Calculated properties

AuCu2SiS4 [I-42m], neutral antisite silicon on the sulfur sublattice (Si_S), relative to the pure elements, supercell of 32 atoms / HSE06 hybrid DFT (remark: doubtful: it includes the strain energy of another functional's geometry) / formation energy E_f: 1.63 eV
Bi2InSb3Te9 [P3m1], neutral Te vacancy (site 4 of 9), 45-atom cell, from the pure elements / r2SCAN+rVV10 / formation energy E_f: 1.88 eV
V4PS8 [F-43m], neutral vanadium vacancy (Vac_V), relative to the pure elements, supercell of 26 atoms / MACE-MPA-0 (machine-learned potential) / formation energy E_f: 2.49 eV
ordered Sn0.4Ge0.2Si0.4 [P1], neutral antisite tin on the germanium sublattice (Sn_Ge) (next to 2 Si and 2 Sn), relative to the pure elements, supercell of 30 atoms / r2SCAN+SOC (remark: doubtful: it includes the strain energy of another functional's geometry) / formation energy E_f: 0.06 eV
ordered Sn0.125Ge0.625Si0.25 [Amm2], neutral germanium vacancy (V_Ge) (site 3 of 4), relative to the pure elements, supercell of 32 atoms / HSE06 hybrid DFT (remark: doubtful: it includes the strain energy of another functional's geometry) / formation energy E_f: 1.81 eV
ordered W0.5Mo0.5GeSi [P4/mmm], neutral molybdenum vacancy (V_Mo), relative to the pure elements, supercell of 24 atoms / mBEEF (remark: doubtful: it includes the strain energy of another functional's geometry) / formation energy E_f: 3.06 eV
Mg2Fe3P [R-3m], neutral P vacancy, 24-atom cell, from the pure elements / r2SCAN meta-GGA (remark: not the ground state) / formation energy E_f: 3.47 eV
Ca2Zn2As3 [P-1], neutral calcium vacancy (V_Ca) (10-fold site), relative to the pure elements, supercell of 28 atoms / HSE06 hybrid DFT (remark: doubtful: it includes the strain energy of another functional's geometry) / formation energy E_f: 4.21 eV